Relaxed structures from a DFT study of these cases:
- an N dangling bond (backed by two Si) with Se in place of the N near the interface of SiO2 on Si3N4
- an N dangling bond (backed by two Si) near the interface of SiO2 on Si3N4

They can include metastable forms and reference structures, such as a clean host or a free molecule. Learned potentials proposed many of the starting structures, and made any amorphous part.

A periodic cell (H10N80O75SeSi97, charge -2), relaxed in r2SCAN:
263
Lattice="11.3 0 0 0 11.3 0 0.0291 0.0511 25.4063" pbc="T T T"
O 6.283 10.069 0.091
Si 6.864 8.557 0.221
N 1.767 6.428 0.317
Si 3.204 9.653 0.304
O 10.515 10.534 0.296
O 8.978 5.881 0.357
N 10.695 7.818 0.408
Si 9.63 2.186 0.64
O 4.984 5.861 0.742
N 4.18 8.288 0.783
O 11.079 2.895 0.871
N 1.668 9.198 0.883
Si 1.15 1.968 1.019
Si 6.117 4.745 1.05
N 3.769 11.065 1.059
N 8.297 3.037 1.219
Si 5.503 10.842 1.245
Si 3.463 3.803 1.313
Si 9.997 6.575 1.418
N 6.262 0.979 1.53
O 2.546 2.502 1.623
N 5.08 3.453 1.652
N 9.257 0.806 1.775
N 6.637 7.884 1.791
Si 10.627 11.069 1.867
Si 7.763 1.533 2.011
N 11.194 5.464 1.973
Si 1.515 6.093 1.953
N 0.671 0.832 2.168
N 2.71 4.95 2.313
Si 5.035 8.322 2.346
N 7.104 5.225 2.397
Si 1.313 9.104 2.599
Si 5.5 2.089 2.655
Si 8.027 3.828 2.737
N 5.22 9.961 2.749
N 10.988 9.708 2.832
N 9.153 7.052 2.911
Si 3.763 10.908 2.853
Si 7.402 6.867 2.952
H 10.263 9.02 3.003
N 1.51 7.456 3.093
N 7.062 2.482 3.333
Si 10.975 4.58 3.44
H 3.685 6.741 3.434
N 4.33 1.127 3.522
N 2.395 10.101 3.512
N 0.875 3.387 3.69
N 9.46 3.824 3.676
N 4.417 7.4 3.655
Si 0.689 1.661 3.788
Si 2.413 4.203 3.831
H 9.697 1.812 4.061
N 10.443 1.222 4.394
N 11.185 5.949 4.622
Si 9.693 6.696 4.578
N 6.84 7.319 4.562
N 3.615 3.423 4.662
N 1.949 1.096 4.813
Si 1.417 6.795 4.774
Si 3.53 1.792 4.924
N 2.435 5.499 4.869
Si 1.898 10.681 5.099
H 7.278 2.491 5.197
N 8.513 5.529 5.204
Si 5.243 7.141 5.153
Si 9.006 3.936 5.396
N 0.321 10.395 5.66
Si 10.27 0.307 5.782
N 9.272 7.802 5.843
N 7.971 2.691 5.92
Si 7.799 6.835 5.935
N 4.909 5.635 5.977
Si 3.438 4.69 6.093
H 11.068 4.608 6.17
N 1.868 7.682 6.204
N 3.084 10.157 6.258
N 8.893 10.712 6.297
N 10.332 3.96 6.428
N 4.144 1.532 6.511
N 5.066 8.258 6.518
H 5.533 10.655 6.503
Si 3.363 8.518 6.783
Si 9.277 9.111 6.91
Si 4.279 11.197 7.015
N 10.782 0.871 7.28
Si 5.798 5.273 7.421
N 7.005 6.572 7.401
Si 0.377 10.646 7.365
Si 7.384 2.464 7.544
Si 4.323 3.01 7.484
N 2.207 5.174 7.465
N 6.045 3.549 7.659
N 7.678 9.169 7.737
Si 1.84 6.789 7.763
Si 6.316 8.141 7.841
Si 7.91 10.915 7.783
N 6.732 0.895 7.989
N 10.768 9.31 7.963
Si 10.255 3.668 8.07
N 1.636 0.206 8.158
N 3.176 7.72 8.325
Si 0.539 1.477 8.442
N 8.929 2.599 8.38
N 0.586 3.148 8.369
Si 1.985 4.05 8.727
N 4.908 5.565 8.849
N 4.192 11.034 8.752
N 3.325 3.018 8.937
N 0.642 7.029 9.012
N 8.883 11.141 9.179
Si 0.256 8.671 9.333
Si 5.612 0.547 9.411
Si 4.292 7.026 9.444
N 5.607 8.161 9.461
Si 2.593 11.052 9.487
Si 9.389 1.443 9.556
H 5.208 4.924 9.575
Se 9.58 5.069 9.701
N 1.713 9.603 9.915
N 11.055 1.229 9.973
N 1.665 4.828 10.261
Si 0.286 5.86 10.275
N 6.5 10.624 10.252
N 5.209 1.743 10.434
Si 3.673 2.295 10.513
N 2.348 1.06 10.71
Si 8.049 11.178 10.662
Si 5.877 9.17 10.825
N 10.906 8.753 10.924
N 8.433 1.587 10.951
N 3.827 6.537 11.05
H 8.771 7.152 11.222
Si 0.65 0.908 11.373
Si 2.896 5.059 11.427
Si 1.178 9.277 11.502
N 3.614 3.542 11.798
Si 9.998 7.631 11.845
N 11.208 6.358 11.928
N 4.472 9.229 11.909
O 7.02 8.768 11.967
N 8.705 10.788 12.239
Si 3.769 7.698 12.32
N 0.913 10.726 12.325
Si 9.071 1.213 12.462
N 2.056 8.107 12.48
N 10.77 1.658 12.596
O 5.637 4.794 12.95
O 2.254 5.51 12.87
Si 1.177 6.706 13.01
Si 7.426 9.991 12.999
N 6.087 11.121 13.052
Si 4.537 3.599 13.268
Si 4.606 10.309 13.297
N 9.676 8.254 13.41
O 3.254 11.179 13.547
H 10.216 9.09 13.609
O 8.047 1.69 13.665
O 5.407 2.321 13.696
N 4.683 7.112 13.767
Si 1.69 10.81 13.822
Si 6.039 6.024 13.914
O 7.493 6.816 13.933
Si 6.512 1.209 13.955
Si 0.108 1.956 14.12
O 1.199 3.142 14.191
O 0.91 0.643 14.647
O 0.845 6.948 14.592
Si 8.434 8.024 14.551
O 3.616 3.827 14.66
N 7.578 9.51 14.662
O 1.503 9.52 14.761
N 4.85 9.613 14.903
O 10.266 2.267 15.212
Si 4.536 7.984 15.247
O 6.223 5.221 15.332
Si 2.258 3.346 15.412
O 6.414 0.595 15.485
Si 1.548 8.096 15.499
Si 6.293 10.258 15.617
O 3.071 7.706 15.864
O 9.099 7.844 16.021
O 2.439 1.923 16.247
O 5.636 7.457 16.358
O 1.514 4.392 16.472
Si 6.335 6.026 16.718
Si 10.246 2.036 16.797
O 10.482 5.817 16.821
O 0.826 8.268 16.93
O 8.761 1.558 17.157
Si 9.297 6.827 17.248
O 6.181 10.004 17.238
O 0.09 1.007 17.27
Si 1.698 0.94 17.355
Si 0.196 4.698 17.401
O 7.82 6.141 17.373
O 1.972 10.617 17.502
O 10.564 3.397 17.581
O 5.476 5.166 17.749
Si 1.222 9.299 18.122
O 4.704 2.802 18.333
Si 7.985 1.803 18.54
O 7.296 3.273 18.577
Si 5.845 10.791 18.61
O 4.384 0.176 18.749
O 6.835 0.733 18.736
O 2.272 1.607 18.726
Si 5.814 3.925 18.708
O 9.694 7.519 18.678
O 11.094 9.751 18.756
O 0.581 5.15 18.894
Si 3.842 1.665 19.102
O 2.092 8.439 19.222
Si 9.989 8.863 19.546
O 9.064 1.496 19.701
O 8.566 9.589 19.768
O 6.037 9.85 19.928
O 5.728 4.603 20.167
O 3.826 6.558 20.185
Si 0.734 4.982 20.49
Si 2.503 7.474 20.478
O 3.951 2.137 20.643
O 1.841 3.816 20.689
O 1.314 6.445 20.939
Si 7.372 9.839 20.852
O 10.613 8.738 21.048
Si 4.829 5.606 21.06
Si 8.972 0.986 21.234
O 10.652 4.542 21.275
Si 3.13 3.246 21.484
O 7.669 11.322 21.495
O 10.243 0.057 21.602
O 2.892 8.439 21.728
O 5.799 6.529 21.934
O 8.949 2.406 22.018
O 3.979 4.547 21.953
O 7.279 8.694 21.995
Si 10.838 9.949 22.135
Si 10.047 3.537 22.445
O 1.119 10.248 22.361
O 2.657 2.435 22.771
O 11.286 2.64 22.942
Si 6.819 7.374 22.854
Si 2.174 9.176 22.966
O 8.098 6.449 23.244
O 10.113 9.438 23.475
Si 1.401 2.896 23.651
O 9.353 4.31 23.687
O 1.429 4.58 23.701
O 1.243 8.121 23.776
O 3.65 6.5 23.966
O 3.211 9.78 24.056
Si 8.33 5.335 24.425
N 6.103 7.726 24.36
Si 2.509 5.465 24.558
H 9.542 1.749 24.673
O 1.497 1.821 24.857
O 6.914 4.728 24.975
Si 4.69 7.107 25.095
Si 9.95 9.222 25.07
O 3.314 4.197 25.16
O 8.427 8.842 25.299
Si 1.051 7.947 25.374

A periodic cell (H10N80O75SeSi97, charge +4), relaxed in r2SCAN:
263
Lattice="11.3 0 0 0 11.3 0 0.0291 0.0511 25.4063" pbc="T T T"
O 8.469 8.887 0.025
O 6.309 10.134 0.111
Si 6.926 8.632 0.225
Si 3.24 9.742 0.243
N 1.858 6.473 0.287
O 10.603 10.584 0.282
O 8.998 5.925 0.391
N 10.763 7.873 0.414
Si 9.67 2.263 0.609
O 5.026 5.959 0.816
N 4.212 8.372 0.767
O 11.113 2.955 0.917
N 1.73 9.254 0.864
Si 1.19 2.027 1.004
Si 6.147 4.814 1.069
N 3.803 11.144 1.086
N 8.331 3.083 1.241
Si 5.542 10.931 1.24
Si 3.526 3.822 1.275
Si 10.05 6.63 1.387
N 6.297 1.038 1.616
O 2.603 2.533 1.626
N 5.13 3.517 1.725
N 9.309 0.86 1.779
N 6.666 7.99 1.844
Si 10.68 11.129 1.828
Si 1.594 6.139 1.9
Si 7.822 1.589 2.028
N 11.266 5.535 1.954
N 0.73 0.888 2.177
N 2.774 4.968 2.292
Si 5.048 8.393 2.336
N 7.137 5.278 2.431
Si 1.345 9.192 2.554
Si 5.571 2.173 2.724
Si 8.075 3.887 2.741
N 5.189 10.053 2.745
N 11.025 9.781 2.838
Si 7.45 6.909 2.937
N 9.198 7.074 2.935
H 10.308 9.063 2.911
Si 3.761 11.06 2.884
N 1.543 7.55 3.032
N 7.147 2.534 3.404
Si 11.042 4.632 3.38
H 3.716 6.837 3.468
N 2.397 10.206 3.513
N 4.341 1.276 3.629
N 0.936 3.44 3.682
N 9.53 3.902 3.651
N 4.467 7.48 3.682
H 9.734 1.6 3.755
Si 0.749 1.715 3.765
Si 2.441 4.261 3.802
N 10.482 1.283 4.349
N 11.244 5.988 4.611
Si 9.747 6.712 4.573
N 6.911 7.24 4.616
N 2.496 5.694 4.689
Si 1.399 6.924 4.665
N 1.976 1.169 4.888
N 3.471 3.54 4.978
Si 3.549 1.882 5.085
Si 5.3 7.17 5.15
Si 1.899 10.747 5.1
H 7.612 2.365 5.202
Si 9.241 3.923 5.375
N 8.672 5.495 5.365
Si 10.258 0.284 5.649
N 0.34 10.477 5.717
Si 3.326 4.991 5.94
N 9.321 7.803 5.86
N 8.249 2.65 5.971
Si 7.885 6.807 5.986
N 4.888 5.675 6.053
H 0.048 4.526 6.225
N 1.856 7.719 6.166
N 3.103 10.168 6.218
H 5.639 10.707 6.241
N 8.937 10.673 6.245
N 10.654 3.795 6.302
N 5.078 8.264 6.547
N 4.235 1.553 6.661
Si 3.345 8.533 6.757
Si 9.335 9.1 6.903
Si 4.381 11.133 6.86
N 10.671 1.013 7.171
N 2.198 5.155 7.306
N 7.039 6.608 7.43
Si 0.294 10.834 7.417
Si 7.531 2.53 7.5
Si 10.767 2.652 7.496
Si 5.855 5.319 7.452
N 6.179 3.594 7.608
Si 1.772 6.795 7.681
Si 8.06 10.936 7.746
N 7.737 9.21 7.787
N 6.893 0.92 7.863
Si 6.368 8.178 7.888
Si 4.772 2.593 8.024
N 10.765 9.411 7.98
N 1.607 0.151 8.228
N 3.141 7.671 8.283
N 0.84 2.873 8.461
N 9.252 2.858 8.551
Si 2.03 4.078 8.609
N 4.349 10.794 8.572
N 4.952 5.587 8.848
N 3.459 3.278 8.86
N 0.494 6.955 8.879
Si 5.731 0.385 9.167
N 8.917 11.282 9.219
Si 1.221 1.43 9.305
Si 0.259 8.65 9.286
Si 2.761 10.835 9.33
Si 4.291 7.033 9.437
N 5.594 8.186 9.463
N 5.228 1.896 9.619
H 5.254 5.002 9.619
Si 9.469 1.539 9.723
Se 9.375 4.522 9.771
N 1.804 9.485 9.893
N 1.67 4.84 10.114
Si 0.212 5.732 10.145
N 2.608 1.06 10.305
N 11.1 1.197 10.263
Si 3.748 2.385 10.35
N 6.474 10.672 10.271
Si 8.016 11.246 10.692
H 8.791 7.169 10.913
N 10.931 8.762 10.882
Si 5.841 9.171 10.855
N 8.364 1.669 11.002
N 3.811 6.498 11.005
Si 2.885 5.024 11.334
Si 1.218 9.204 11.481
N 3.652 3.492 11.682
Si 9.936 7.617 11.723
Si 11.262 0.602 11.81
N 11.114 6.294 11.751
O 7.018 8.786 11.928
N 4.417 9.184 11.894
Si 3.747 7.624 12.316
N 8.588 10.873 12.288
N 2.015 8.001 12.423
N 0.907 10.662 12.358
Si 8.759 1.305 12.626
O 2.145 5.389 12.737
N 10.436 1.582 12.888
Si 1.088 6.603 12.923
O 5.566 4.681 12.959
Si 7.351 9.956 13.051
N 5.987 11.067 13.054
Si 4.417 3.554 13.302
N 9.548 8.205 13.279
Si 4.528 10.22 13.342
O 3.174 11.107 13.55
H 10.201 8.922 13.587
O 5.128 2.165 13.652
N 4.634 7.025 13.72
O 7.744 1.776 13.769
O 7.425 6.745 13.826
Si 5.999 5.927 13.909
Si 1.638 10.746 13.936
Si 6.267 1.134 14.058
O 1.131 3.031 14.184
Si 11.283 1.923 14.332
O 0.72 6.864 14.482
Si 8.364 7.918 14.51
O 3.478 3.828 14.627
O 0.749 0.532 14.684
O 1.441 9.382 14.714
N 7.484 9.416 14.673
N 4.763 9.494 14.903
Si 4.442 7.853 15.239
O 6.196 5.156 15.321
O 10.21 2.354 15.406
O 6.224 0.473 15.537
Si 2.159 3.288 15.452
Si 1.444 7.956 15.48
Si 6.188 10.127 15.702
O 2.967 7.52 15.768
O 9.103 7.712 15.916
O 2.358 1.846 16.227
O 5.569 7.377 16.311
O 1.408 4.321 16.483
Si 6.282 5.956 16.729
O 10.414 5.729 16.858
O 0.771 8.187 16.908
Si 10.195 2.023 16.994
O 8.701 1.517 17.222
Si 9.252 6.779 17.245
O 0.046 0.956 17.32
O 6.075 9.89 17.297
Si 1.653 0.88 17.402
O 7.758 6.133 17.355
O 1.932 10.554 17.444
Si 0.144 4.659 17.499
O 5.396 5.11 17.73
O 10.554 3.35 17.81
Si 1.185 9.242 18.102
O 4.637 2.76 18.326
Si 7.892 1.769 18.589
O 7.213 3.237 18.579
O 9.624 7.538 18.635
O 6.768 0.666 18.729
O 2.23 1.563 18.746
Si 5.737 3.888 18.721
O 11.063 9.72 18.713
Si 5.77 10.731 18.672
O 4.315 0.122 18.785
O 0.603 5.212 18.93
Si 3.802 1.626 19.129
O 2.072 8.402 19.189
Si 9.944 8.87 19.526
O 8.979 1.51 19.745
O 8.534 9.613 19.773
O 5.994 9.816 19.992
O 5.686 4.599 20.164
O 3.847 6.586 20.209
Si 0.746 5.014 20.53
Si 2.514 7.488 20.476
O 3.94 2.134 20.654
O 1.833 3.828 20.722
Si 7.356 9.858 20.874
O 1.342 6.466 20.997
O 10.593 8.763 21.027
Si 4.829 5.614 21.077
Si 8.926 1.008 21.277
O 10.658 4.576 21.316
Si 3.14 3.257 21.488
O 7.633 11.331 21.539
O 10.21 0.087 21.625
O 2.914 8.506 21.692
O 3.972 4.567 21.985
O 5.82 6.511 21.979
O 7.303 8.713 22.029
O 8.935 2.43 22.068
Si 10.825 9.978 22.1
O 1.103 10.297 22.348
Si 10.044 3.556 22.454
O 2.678 2.441 22.785
Si 6.849 7.388 22.839
Si 2.197 9.256 22.907
O 11.278 2.659 22.978
O 8.13 6.49 23.288
O 10.128 9.446 23.469
Si 1.411 2.904 23.626
O 9.376 4.319 23.744
O 1.467 4.585 23.748
O 1.309 8.181 23.758
O 3.727 6.54 23.961
O 3.235 9.877 24.025
Si 8.362 5.363 24.435
N 6.169 7.768 24.4
Si 2.588 5.479 24.509
H 9.582 1.789 24.663
O 1.518 1.846 24.865
O 6.938 4.779 25.021
Si 10.006 9.274 25.049
O 3.44 4.245 25.141
Si 4.74 7.145 25.092
Si 1.109 7.974 25.328

A periodic cell (H10N80O75SeSi97), relaxed in r2SCAN:
263
Lattice="11.3 0 0 0 11.3 0 0.0291 0.0511 25.4063" pbc="T T T"
O 6.29 10.137 0.128
Si 6.861 8.619 0.241
N 1.794 6.477 0.333
Si 3.198 9.729 0.308
O 10.5 10.583 0.308
O 8.985 5.896 0.364
N 10.705 7.86 0.417
Si 9.623 2.236 0.644
O 4.967 5.933 0.781
N 4.176 8.368 0.814
O 11.066 2.942 0.915
N 1.658 9.265 0.869
Si 1.138 2.012 1.037
Si 6.098 4.808 1.056
N 3.758 11.146 1.082
N 8.278 3.08 1.211
Si 3.458 3.83 1.307
Si 5.489 10.905 1.266
Si 10.002 6.61 1.402
N 6.237 1.04 1.577
O 2.542 2.535 1.649
N 5.069 3.516 1.698
N 9.247 0.862 1.801
N 6.623 7.963 1.83
Si 10.609 11.119 1.87
Si 7.752 1.588 2.018
N 11.207 5.505 1.972
Si 1.527 6.134 1.953
N 0.662 0.878 2.2
N 2.709 4.96 2.332
N 7.098 5.278 2.397
Si 5.024 8.413 2.375
Si 1.293 9.185 2.568
Si 5.501 2.159 2.692
Si 8.027 3.884 2.718
N 10.969 9.764 2.844
N 5.199 10.056 2.792
Si 7.392 6.911 2.943
N 9.147 7.078 2.907
Si 3.748 11.019 2.877
H 10.257 9.051 2.958
N 1.475 7.538 3.072
N 7.067 2.55 3.349
Si 10.976 4.602 3.411
H 3.625 6.883 3.475
N 2.378 10.175 3.497
N 4.296 1.269 3.622
N 9.474 3.84 3.646
N 0.872 3.414 3.72
N 4.409 7.479 3.693
Si 0.695 1.683 3.817
Si 2.377 4.235 3.847
H 9.678 1.718 4.007
N 10.456 1.247 4.436
Si 9.666 6.684 4.55
N 11.171 5.969 4.62
N 6.836 7.315 4.585
N 2.417 5.657 4.736
Si 1.342 6.907 4.722
N 1.944 1.125 4.895
N 3.417 3.51 4.997
Si 3.51 1.849 5.104
H 7.305 2.473 5.141
Si 1.892 10.695 5.085
N 8.488 5.503 5.176
Si 5.248 7.181 5.164
Si 9.016 3.922 5.354
N 0.332 10.364 5.66
Si 10.292 0.273 5.774
N 7.985 2.672 5.883
Si 7.798 6.797 5.938
N 9.272 7.752 5.854
Si 3.294 4.97 5.974
N 4.854 5.645 6.038
H 11.028 4.649 6.16
N 1.853 7.685 6.214
N 3.075 10.124 6.223
N 8.929 10.655 6.279
N 10.316 3.974 6.418
H 5.541 10.667 6.373
N 5.077 8.262 6.549
N 4.155 1.52 6.688
Si 3.365 8.506 6.788
Si 9.305 9.054 6.904
Si 4.283 11.114 6.958
N 10.785 0.825 7.291
N 2.252 5.153 7.387
Si 5.788 5.24 7.444
N 6.995 6.524 7.402
Si 0.389 10.607 7.365
Si 7.433 2.419 7.484
N 6.05 3.508 7.642
Si 1.835 6.79 7.75
N 7.704 9.126 7.745
Si 7.978 10.86 7.748
N 6.775 0.815 7.898
Si 6.336 8.108 7.858
N 10.779 9.271 7.96
N 1.659 0.173 8.149
Si 4.648 2.539 8.093
Si 10.235 3.654 8.051
N 0.57 3.131 8.327
N 3.187 7.674 8.319
Si 0.555 1.451 8.422
N 8.934 2.554 8.359
Si 1.93 4.066 8.668
N 4.228 10.812 8.688
N 3.247 3.091 8.902
N 4.906 5.52 8.868
N 0.626 6.971 8.979
Si 5.661 0.35 9.232
N 8.88 11.116 9.186
Si 0.251 8.62 9.33
Si 2.618 10.947 9.447
Si 4.308 7.005 9.451
N 5.632 8.131 9.477
Si 9.411 1.415 9.555
H 5.294 4.975 9.632
N 5.084 1.839 9.701
Se 9.574 5.013 9.718
N 1.719 9.537 9.896
N 11.09 1.21 9.965
N 1.678 4.827 10.211
Si 0.275 5.827 10.283
N 6.471 10.643 10.302
Si 3.57 2.293 10.432
N 2.42 0.985 10.675
Si 8.058 11.166 10.675
N 8.446 1.574 10.947
N 10.92 8.698 10.923
Si 5.883 9.134 10.853
N 3.856 6.505 11.047
H 8.782 7.108 11.237
Si 0.653 0.852 11.381
Si 2.928 5.028 11.379
Si 1.198 9.218 11.497
N 3.682 3.485 11.722
N 11.218 6.312 11.932
Si 10.004 7.589 11.866
N 4.483 9.193 11.917
O 7.054 8.757 11.953
N 8.716 10.772 12.235
Si 3.787 7.657 12.335
N 0.96 10.683 12.302
Si 9.088 1.193 12.47
N 2.071 8.042 12.455
N 10.793 1.612 12.588
O 2.269 5.431 12.822
O 5.624 4.775 12.94
Si 1.203 6.641 13.008
Si 7.449 9.965 13.016
N 6.1 11.094 13.037
Si 4.549 3.568 13.264
Si 4.624 10.273 13.319
N 9.677 8.22 13.421
O 3.276 11.158 13.533
O 5.428 2.274 13.599
O 8.057 1.666 13.66
H 10.265 9.011 13.665
N 4.682 7.08 13.772
Si 1.716 10.77 13.824
Si 6.043 5.993 13.927
O 7.488 6.798 13.929
Si 6.526 1.176 13.959
Si 0.123 1.913 14.128
O 1.219 3.094 14.175
O 0.914 0.589 14.635
O 3.623 3.768 14.628
O 0.893 6.894 14.586
Si 8.435 7.994 14.572
O 1.546 9.457 14.723
N 7.585 9.49 14.67
N 4.865 9.581 14.906
O 10.271 2.227 15.197
O 6.228 5.18 15.331
Si 4.552 7.952 15.262
Si 2.262 3.308 15.414
O 6.406 0.573 15.479
Si 1.573 8.053 15.509
Si 6.298 10.233 15.644
O 3.095 7.669 15.885
O 9.104 7.827 16.032
O 2.441 1.89 16.24
O 5.681 7.431 16.336
O 1.53 4.374 16.451
Si 6.359 5.99 16.722
Si 10.245 2.027 16.795
O 10.517 5.823 16.819
O 0.833 8.259 16.919
O 8.753 1.573 17.147
O 0.09 0.998 17.264
Si 9.317 6.808 17.263
O 6.165 9.992 17.252
Si 1.696 0.927 17.371
Si 0.218 4.691 17.397
O 7.849 6.099 17.358
O 1.971 10.605 17.497
O 10.575 3.397 17.552
O 5.48 5.162 17.754
Si 1.22 9.289 18.124
O 4.694 2.814 18.358
Si 7.982 1.809 18.539
O 7.289 3.275 18.59
Si 5.837 10.797 18.626
O 6.838 0.73 18.716
O 2.265 1.61 18.731
Si 5.81 3.931 18.734
O 9.694 7.507 18.691
O 11.088 9.736 18.745
O 4.379 0.186 18.759
O 0.607 5.133 18.89
Si 3.834 1.672 19.123
O 2.096 8.439 19.218
Si 9.987 8.86 19.555
O 9.069 1.503 19.691
O 8.562 9.582 19.777
O 6.032 9.859 19.94
O 5.733 4.626 20.184
O 3.833 6.575 20.203
Si 0.738 4.993 20.493
Si 2.507 7.487 20.485
O 3.937 2.14 20.666
O 1.838 3.827 20.716
O 1.314 6.459 20.937
Si 7.372 9.856 20.86
Si 4.833 5.625 21.081
O 10.618 8.756 21.057
Si 8.973 1.004 21.228
O 10.648 4.566 21.274
Si 3.132 3.261 21.504
O 7.67 11.342 21.489
O 10.244 0.08 21.605
O 2.891 8.466 21.73
O 8.948 2.427 22.01
O 3.982 4.563 21.973
O 5.791 6.549 21.971
O 7.269 8.727 22.019
Si 10.839 9.974 22.136
Si 10.033 3.565 22.439
O 1.118 10.28 22.374
O 2.655 2.465 22.803
Si 6.807 7.413 22.873
O 11.273 2.682 22.966
Si 2.182 9.213 22.963
O 8.092 6.499 23.273
O 10.114 9.468 23.486
Si 1.39 2.936 23.66
O 9.323 4.331 23.684
O 1.428 4.62 23.73
O 1.259 8.15 23.779
O 3.66 6.554 23.985
O 3.215 9.827 24.064
Si 8.319 5.366 24.425
N 6.1 7.784 24.39
Si 2.523 5.508 24.557
H 9.557 1.78 24.684
O 1.48 1.869 24.882
O 6.893 4.783 24.991
Si 4.683 7.175 25.12
Si 9.949 9.264 25.075
O 3.335 4.241 25.165
O 8.432 8.883 25.349
Si 1.06 7.989 25.371
